DFT results

Li2MgCoF6 [R3] by PBEsol+DMFT => largest long-lived d-shell local moment in the paramagnetic state 2.929 μ_B, max. d-shell μ_inst 2.940 μ_B
Ru5 Sc4 W1 [P4/mmm], neutral Sc-on-W antisite defect (ScW), 40-atom simulation cell by PBEsol+DMFT => largest long-lived d-shell local moment in the paramagnetic state 0.054 μ_B, max. d-shell μ_inst 1.480 μ_B
trirutile Ta2VO6, substitutional S impurity at the O site (S_O) (site 2 of 2), on 1 of 24 sublattice sites by PBEsol+DMFT (remark: not the ground state) => largest long-lived d-shell local moment in the paramagnetic state 2.927 μ_B, max. d-shell μ_inst 3.013 μ_B
L12 TaCo3 [Pm-3m], Y substituting for Ta, 1 in 8 by PBEsol+DMFT => largest long-lived d-shell local moment in the paramagnetic state 0.235 μ_B, max. d-shell μ_inst 1.444 μ_B
Sr2CoWO6 [I4/m], (100) surface, 5.5 Å film by PBEsol+DMFT (remark: not the ground state) => largest long-lived d-shell local moment in the paramagnetic state 2.814 μ_B, max. d-shell μ_inst 2.863 μ_B
K2NbRuO6 [Fm-3m], neutral K vacancy, 30-atom cell by PBEsol+DMFT => largest long-lived d-shell local moment in the paramagnetic state 1.820 μ_B, max. d-shell μ_inst 2.315 μ_B
La1 Ni1 Rh1 Si2 [I-4m2] by PBEsol+DMFT => largest long-lived d-shell local moment in the paramagnetic state 0.137 μ_B, max. d-shell μ_inst 1.179 μ_B
MnInSn [P4/mbm] by PBEsol+DMFT => largest long-lived d-shell local moment in the paramagnetic state 2.434 μ_B, max. d-shell μ_inst 2.913 μ_B
Cr1 Rb1 Se2 [P-3m1], substitutional I impurity at the Se site (ISe), on 1 of 18 sublattice sites by PBEsol+DMFT => largest long-lived d-shell local moment in the paramagnetic state 3.598 μ_B, max. d-shell μ_inst 3.756 μ_B
Al2 Co2 Ti1 [I4/mmm], substitutional Hf impurity at the Ti site (HfTi), on 1 of 5 sublattice sites by PBEsol+DMFT => largest long-lived d-shell local moment in the paramagnetic state 0.587 μ_B, max. d-shell μ_inst 1.655 μ_B
distrontium copper trioxide [Immm], substitutional C impurity at the O site (CO) (next to 2 Cu), 16.7% C doping by PBEsol+DMFT => largest long-lived d-shell local moment in the paramagnetic state 0.000 μ_B, max. d-shell μ_inst 0.519 μ_B
Fe2 Mo1 V5 [I4/mmm] by PBEsol+DMFT => largest long-lived d-shell local moment in the paramagnetic state 0.288 μ_B, max. d-shell μ_inst 1.859 μ_B